MoOBr₂* on Mo(321) by rev-vdW-DF2 (remark: a pose with a barely broken bond is lower; some starts fell apart, so it may be short-lived) -> shortest Mo_ads–Mo_surf distance 2.46 angstrom, shortest adsorbate-to-substrate Br–Mo bond distance 2.65 angstrom, shortest adsorbate-to-substrate O–Mo bond distance 2.10 angstrom, max. Mo-Br bond length (adsorbate) 2.91 angstrom, intramolecular Mo–O bond length of the adsorbed species 2.09 angstrom